DLPNO-CCSD(T)/CBS//B3LYP-D4 plus ωB97M-V/SMD solvation run on aqueous-phase scission of the silicon–germanium bond in SiHF₂-GeH₃ (a molecular model for SiGe) by the F⁻ ion, with 3 extra explicit water molecules and 1 M etchant, via an associative route (remark: this method missed its lab check; ωB97M-V's barriers for Ge and SiGe are far above those from measured etch rates) finished: Gibbs energy barrier at 25 °C (largest rise from the reactants or any minimum reached first) = 49.3 kJ/mol, log10 of the Eyring rate per bond in s⁻¹ (25 °C, 1 mol/L of etchant) = 4.1
r2SCAN-D4//ωB97X-D3(BJ) run on gaseous AlF, name: aluminium monofluoride finished: adiabatic ionization energy = 9.41 eV
PBE0-D3(BJ)//ωB97X-D3(BJ) run on gas-phase ion-pair formation e⁻ + NMe2 → NMe⁺ (rearranged) + CH3⁻ + e⁻, parent molecule: dimethylaminyl radical (remark: not checked against measurements) finished: thermochemical threshold energy at 0 K = 10.78 eV
DFT-r2SCAN run on amorphous phase of In-Ga-Zn-O with 2:1:1 cation stoichiometry, In atom (neighbours O at 2.09, 2.12, 2.19, 2.24 and 2.33 Å; H at 2.07 Å; nearest metal Zn at 3.05 Å; 2.07 Å from the defect) at interstitial H (charge 0; as H on metal; nearest metals Zn at 1.7 Å, In at 2.1 Å, Zn at 2.6 Å, In at 2.8 Å and In at 3.0 Å) (remark: a learned potential made the glass; the structure isn't a minimum in HSE06; this form is never the stable one in HSE06) finished: net s spin on the atom (in its PAW sphere) = -0.004 electrons, net p spin on the atom (in its PAW sphere) = 0.002 electrons, net d spin on the atom (in its PAW sphere) = 0.008 electrons
DFT-r2SCAN run on C segregated to the coincidence interface between Ru(0001) and N-terminated TaN(0001) in the WC structure, substituting at the Ru site of greatest compression, areal density one solute per 1.01 nm², 16:13 cell matching, rotation angle 13.9°, TaN in-plane strains of 2.2% and 2.2% (remark: not checked against measurements; an idealized interface, with no sites tried inside the TaN) finished: segregation energy from an interstitial site in bulk Ru (negative if bound) = 0.26 eV
r2SCAN+rVV10 run on yttrium-doped Hf₀.₅Zr₀.₅O₂ in the polar Pca2_1 phase, Y on 12.5% of cation sites with compensating V_O on 3.12% of O sites, (111) film, 0% epitaxial strain, one Hf₁₄Zr₁₄Y₄O₆₂ SQS supercell finished: density = 7.761 g/cm³, effective polar phonon frequency = 286 cm-1
PBEsol ΔSCF on HSE06 geometries run on SiO₂ on a 4H-SiC(11-20) substrate, Si atom (bonded to 1 O at 1.67 Å and 3 C at 1.81 to 1.92 Å; 1.8 Å from the defect's centre; 0.8 Å into the 4H-SiC from the interface) at a C dangling bond (backed by three Si) (charge -1; 0.8 Å into the 4H-SiC from the interface) in a stack (remark: atoms' shifts narrowly missed their lab check; one small model of the interface; the frozen core made Si's shifts 12% too large in test molecules) finished: core-level Si 2p binding-energy shift (relative to the mean line inside the 4H-SiC without the defect) = -0.39 eV, initial-state part of the Si 2p shift (relative to the mean line inside the 4H-SiC without the defect) = -0.68 eV, final-state (screening) part of the Si 2p shift (relative to the mean line inside the 4H-SiC without the defect) = 0.29 eV
r2SCAN+rVV10 + SOC run on Br on Se's site in free-standing monolayer InSe (remark: depends on the cell's size; such values missed their lab check) finished: transition level above valence band (0/-1) = 1.69 eV, transition level below conduction band (0/-1) = 0.36 eV, transition level relative to the vacuum level (0/-1) = -4.55 eV